Simulation summary

| formula | symmetry | case | functional | remark | result |
|---|---|---|---|---|---|
| Nb2C | P-3m1 | - | MS-PBEl | - | density of states within about 0.2 eV of the Fermi level 0.396 states/eV per atom; mean Fermi velocity 3.105 10⁵ m/s |
| Sc₂IrCoGa₄ | No. 38 | +2% (001) biaxial strain | WC | doubtful: the average over energy may be far from the value at the Fermi level itself, and can even change the other way | density of states within about 0.2 eV of the Fermi level 0.665 states/eV per atom |
| V₅MnCo₄ | No. 123 | - | DFT-r2SCAN | doubtful | density of states within about 0.2 eV of the Fermi level 0.563 states/eV per atom; spin polarisation near the Fermi level 65.70 %; largest spin moment on one atom 1.523 μB |
| Ni2AgCu5 | Pmm2 | -1% uniaxial strain along [100] | DFT-HSE06 | - | density of states within about 0.2 eV of the Fermi level 0.310 states/eV per atom; energy relative to the unstrained cell 0.538 meV/atom; uniaxial stress, positive in tension -1.323 GPa |
| Ti₂Ni₄ZnAl | No. 164 | under uniaxial strain of -3.6% in the [1-100] direction, other dimensions fixed | DFT-r2SCAN | - | density of states within about 0.2 eV of the Fermi level 0.720 states/eV per atom; energy relative to the unstrained cell 14.96 meV/atom; uniaxial stress, positive in tension -10.66 GPa |
| Sr₄Cd₃Ga | No. 25 | - | r2SCAN+SOC | - | density of states within about 0.2 eV of the Fermi level 0.832 states/eV per atom |
| Rh₈Cu | No. 139 | - | TM | - | density of states within about 0.2 eV of the Fermi level 1.639 states/eV per atom |
| Nb₆Pd₃Au | No. 38 | - | r2SCAN+SOC | doubtful | density of states within about 0.2 eV of the Fermi level 0.764 states/eV per atom |
| RhSi₂ | No. 225 | cell parameters taken from RhGe₂ | DFT-HSE06 | - | density of states within about 0.2 eV of the Fermi level 0.290 states/eV per atom; mean Fermi velocity 9.807 10⁵ m/s |
| WRuCu | No. 107 | cell parameters taken from NbRuCu | r2SCAN+rVV10 | - | density of states within about 0.2 eV of the Fermi level 0.649 states/eV per atom; mean Fermi velocity 2.612 10⁵ m/s; spin polarisation near the Fermi level 20.75 %; largest spin moment on one atom 0.471 μB |
| ReAu₃Cu | No. 15 | -1% (100) biaxial strain | DFT-r2SCAN | - | density of states within about 0.2 eV of the Fermi level 0.451 states/eV per atom; spin polarisation near the Fermi level 22.63 %; largest spin moment on one atom 1.803 μB |
| RbCd₄Bi₃ | No. 123 | - | DFT (LDA) | - | density of states within about 0.2 eV of the Fermi level 0.206 states/eV per atom |
| TaRhCoCd | No. 119 | - | DFT-r2SCAN | - | density of states within about 0.2 eV of the Fermi level 0.397 states/eV per atom; mean Fermi velocity 4.868 10⁵ m/s |
| MoCu | No. 51 | - | r2SCAN+SOC | - | density of states within about 0.2 eV of the Fermi level 0.684 states/eV per atom; mean Fermi velocity 3.928 10⁵ m/s |
| FeNi₄Zn₃ | No. 123 | - | DFT-PBEsol | - | density of states within about 0.2 eV of the Fermi level 0.530 states/eV per atom; spin polarisation near the Fermi level -27.44 %; largest spin moment on one atom 2.567 μB; magnetocrystalline anisotropy (positive for an easy axis) 0.020 meV/atom; magnetocrystalline anisotropy per volume (positive for an easy axis) 0.289 MJ/m³; orbital moment of the most magnetic element 0.062 μB |
| Ba₃In₂Ge₄ | No. 12 | - | DFT-r2SCAN | - | density of states within about 0.2 eV of the Fermi level 0.092 states/eV per atom |
| LaNi | No. 63 | +1% (001) biaxial strain | DFT-PBEsol | - | density of states within about 0.2 eV of the Fermi level 0.850 states/eV per atom; mean Fermi velocity 3.898 10⁵ m/s; energy relative to the unstrained cell 0.740 meV/atom; mean in-plane stress, positive in tension 0.530 GPa |
| HfTi3Si2Ge2 | Pm | - | rev-vdW-DF2 | - | density of states within about 0.2 eV of the Fermi level 0.319 states/eV per atom |
| RbMnTe₂ | No. 119 | - | DFT (LDA) | - | density of states within about 0.2 eV of the Fermi level 0.508 states/eV per atom; mean Fermi velocity 3.458 10⁵ m/s; spin polarisation near the Fermi level 60.03 %; largest spin moment on one atom 3.438 μB; magnetocrystalline anisotropy (positive for an easy axis) 0.413 meV/atom; magnetocrystalline anisotropy per volume (positive for an easy axis) 2.150 MJ/m³ |
| Pd4AuCuSn2 | Pmmm | -4.5% biaxial strain in the (001) plane | DFT-PBEsol | - | density of states within about 0.2 eV of the Fermi level 0.487 states/eV per atom; energy relative to the unstrained cell 42.23 meV/atom; mean in-plane stress, positive in tension -10.67 GPa |
| Hf₃Zr₃PdSb₂ | No. 189 | - | DFT-r2SCAN | - | density of states within about 0.2 eV of the Fermi level 0.578 states/eV per atom |
| Zr₂MoSi₂ | No. 127 | - | BEEF-vdW | - | density of states within about 0.2 eV of the Fermi level 0.373 states/eV per atom |
| MgTaRh₂ | No. 225 | - | AM05 | - | density of states within about 0.2 eV of the Fermi level 0.749 states/eV per atom; mean Fermi velocity 3.116 10⁵ m/s |
| BaPtCdGa₂ | No. 119 | - | DFT-HSE06 | - | density of states within about 0.2 eV of the Fermi level 0.524 states/eV per atom |